First-principles data

crystal, symmetry, system, functional, remark, result
SrTiO₃, #74, -, PBEsol, -, maximum phonon frequency at Γ (simulation cell) 820.8 cm-1
In₂TeSe, #1, -, rVV10, -, maximum phonon frequency at Γ (simulation cell) 187.2 cm-1; ΔE_mix vs. C2/m InSe and C2/m InTe 11.31 meV per atom
Li₂YScI₈, #12, -, r2SCAN+D3(BJ), -, maximum phonon frequency at Γ (simulation cell) 271.3 cm-1; ΔE_mix vs. P2/m LiYI₄ and P2/m LiScI₄ 1.928 meV per atom
Mg3HgSSe3, Amm2, -, HSE06, -, maximum phonon frequency at Γ (simulation cell) 327.2 cm-1
TlGaO₂Cl₂, #15, -, r2SCAN+D3(BJ), -, maximum phonon frequency at Γ (simulation cell) 687.7 cm-1; ΔE_mix vs. Pmmn TlOCl and Pmmn GaOCl 16.25 meV per atom
Ca₂ICl₃, #8, -, r2SCAN+D3(BJ), -, maximum phonon frequency at Γ (simulation cell) 277.4 cm-1; ΔE_mix vs. R-3m CaI₂ and R-3m CaCl₂ 15.55 meV per atom
AuSI, #2, -, HSE06+D3(BJ), -, maximum phonon frequency at Γ (simulation cell) 451.5 cm-1
Bi2O2Te, I4/mmm, -, PET-OMAD-S (machine-learned potential), -, maximum phonon frequency at Γ (simulation cell) 473.7 cm-1
Li₂Ta₃Nb₃O₁₆, #5, -, MACE-MPA-0 (machine-learned potential), -, maximum phonon frequency at Γ (simulation cell) 864.4 cm-1; ΔE_mix vs. C2/c LiTa₃O₈ and C2/c LiNb₃O₈ 0.379 meV per atom
Cu₂CoCrO₄, #12, -2.4% biaxial strain in the (001) plane, PBEsol, -, maximum phonon frequency at Γ (simulation cell) 716.9 cm-1; largest on-site spin moment 2.254 μ_B; average in-plane stress (tensile positive) -6.350 GPa
Ni₂PtFe, #123, -, EAM (force field), -, maximum phonon frequency at Γ (simulation cell) 281.1 cm-1; ΔE_mix vs. Pm-3m Ni₃Fe and Pm-3m Pt₃Fe -62.30 meV per atom
K4SeTe, R-3m, -, r2SCAN, -, maximum phonon frequency at Γ (simulation cell) 127.1 cm-1
BaSr₃O₈, #44, -, r2SCAN, -, maximum phonon frequency at Γ (simulation cell) 914.3 cm-1
BaPtAlIn, #8, -, r2SCAN, -, maximum phonon frequency at Γ (simulation cell) 300.1 cm-1
Mg₂Se₃S, #6, -, r2SCAN, -, maximum phonon frequency at Γ (simulation cell) 381.3 cm-1
MgCdZn₂TeSe₃, #8, -, PBEsol, -, maximum phonon frequency at Γ (simulation cell) 292.5 cm-1; ΔE_mix vs. I-42m MgCdZn₂Te₄ and I-42m MgCdZn₂Se₄ 9.973 meV per atom
MnSe, I-4m2, -, HSE06, -, maximum phonon frequency at Γ (simulation cell) 210.7 cm-1; largest on-site spin moment 4.527 μ_B
1T-ZrS₂, -, -, r2SCAN+D3(BJ), -, maximum phonon frequency at Γ (simulation cell) 330.3 cm-1
Mg₂LiCuV₂O₈, #38, -, r2SCAN+D3(BJ)-ATM, -, maximum phonon frequency at Γ (simulation cell) 895.2 cm-1; ΔE_mix vs. Cmcm MgCuVO₄ and Cmcm MgLiVO₄ 0.774 meV per atom
CaBiBS₄, #12, -, PET-OMAD-S (machine-learned potential), -, maximum phonon frequency at Γ (simulation cell) 880.1 cm-1
PtCuNi2, P4/mmm, -, EAM (force field), -, maximum phonon frequency at Γ (simulation cell) 289.6 cm-1; ΔE_mix vs. Pm-3m PtNi₃ and Pm-3m PtCu₃ 5.521 meV per atom
Zn₂Sn₂Bi₂PAs, #1, -, PBEsol, -, maximum phonon frequency at Γ (simulation cell) 325.5 cm-1; ΔE_mix vs. C2 Zn₂Sn₂P₃As and C2 Zn₂Sn₂Bi₃As 11.39 meV per atom
RbK₃I₄Br₂Cl₂, #1, -, HSE06, -, maximum phonon frequency at Γ (simulation cell) 196.6 cm-1; ΔE_mix vs. Cm Rb₂I₂BrCl and Cm K₂I₂BrCl -0.448 meV per atom
BaPbGa₂Al₂Se₈, #89, -, PET-MAD-S 1.6 (machine-learned potential), -, maximum phonon frequency at Γ (simulation cell) 400.9 cm-1; ΔE_mix vs. P4/nbm PbGaAlSe₄ and P4/nbm BaGaAlSe₄ 4.411 meV per atom
WSbO₄, #30, on the lattice of WBiO4, PET-OMAD-S (machine-learned potential), doubtful: it relaxed to a cell whose proportions differ from the given one's by over 8%, maximum phonon frequency at Γ (simulation cell) 736.0 cm-1
Sc₃In₃AlGaN₈, #10, -, r2SCAN, -, maximum phonon frequency at Γ (simulation cell) 661.1 cm-1; ΔE_mix vs. P2/m Sc₃In₃Ga₂N₈ and P2/m Sc₃In₃Al₂N₈ 0.051 meV per atom
Mg3ZnGe4As8, P1, -, PBEsol, -, maximum phonon frequency at Γ (simulation cell) 296.5 cm-1; ΔE_mix vs. Pna21 ZnGeAs₂ and Pna21 MgGeAs₂ 6.393 meV per atom; hole effective mass m_h* harmonically averaged over directions 0.127 mₑ
Sc₄Te₅S, #2, -, r2SCAN, -, maximum phonon frequency at Γ (simulation cell) 277.1 cm-1; ΔE_mix vs. C2/c Sc₂S₃ and C2/c Sc₂Te₃ 34.6 meV per atom
RhAsSe, #198, -, HSE06, -, maximum phonon frequency at Γ (simulation cell) 290.8 cm-1
InP, #136, -, r2SCAN, -, maximum phonon frequency at Γ (simulation cell) 347.9 cm-1
SbRuO₃, #161, -, CHGNet 0.3.0 (machine-learned potential), doubtful: it relaxed to a cell whose proportions differ from the given one's by over 8%, maximum phonon frequency at Γ (simulation cell) 464.8 cm-1
Na₂AgTlBr₆, #146, -, HSE06, -, maximum phonon frequency at Γ (simulation cell) 152.7 cm-1